Q: What does a thermal average over PBEsol's bands (fitted to HSE06's, with spin-orbit coupling) give for AuK<sub>2</sub>Sb (Cmcm) (carriers: electrons)?
A: The m*<sub>cond</sub> (electrons) is 0.35 m_0.